Computed values

With DFT-PBEsol, we obtain for Ga7As4Sb3 (R3m) a bulk modulus B_0 of 60 GPa. Calculations on tetragonal ordered ZrSiSe0.5S0.5 (P4mm, #99) with DFT-PBEsol yield a bulk modulus B_0 of 118 GPa. Calculations on tetragonal Al3CoIr2 (P4/mmm, #123) with DFT-HSE06 yield a bulk modulus B_0 of 201 GPa. With DFT-PBEsol, we obtain for Rh3CuGa2 (P-3m1) a bulk modulus B_0 of 218 GPa.